DFT results

Calculations on a surface Zn atom (bonded to 3 O, and to O of the adsorbate; 1.2 Å below the adsorbate-free surface's top heavy atom) beside reacted iPrOH (split into C3H7O (on Zn) and H (on O)) on hydroxylated wurtzite ZnO(0001) (5.6 bridging OH/nm²) (surface coverage 0.92 nm⁻²) with r2SCAN ΔSCF on r2SCAN+rVV10 geometries (remark: the slab has an unscreened polarization field; other products may be lower) yield a ΔBE_final(Zn 2p3/2) vs. substrate peak of 0.18 eV.